DFT results

| Crystal | Symmetry | Method | Remark | Highest Γ-point phonon frequency [cm-1] |
|---|---|---|---|---|
| Ga2MgN4Si | I-42m | r2SCAN+D3(BJ) | without LO-TO splitting | 817 |
| sodium manganese selenide NaMnSe2 | I-4m2 | PET-OMat-S (machine-learned potential) | without LO-TO splitting | 261 |